First-principles data

Compound; Symmetry; Case; Method; Remark; E_form [eV atom⁻¹]
TaWN2; Imm2; -; DFT (PBEsol); doubtful: it includes the strain energy of another functional's geometry; -0.84
WP; P-6m2; -; PET-OMat-S (machine-learned potential); -; -0.41
LaAgOSe; P3m1; -; DFT (PBEsol); -; -1.68
GaAlNAs; P3m1; -; DFT (PBE); -; -0.28
In2CuP; Cmcm; -; PET-OMat-S (machine-learned potential); -; 0.02
Ba2ZrTiO6; Pmm2; relaxed from Pm; DFT (PBEsol); -; -3.28
Hg4Te3Se; P-43m; -; DFT (LDA); -; -0.15
PtCuAl; Fmmm; -; DFT (LDA); doubtful: it includes the strain energy of another functional's geometry; -0.24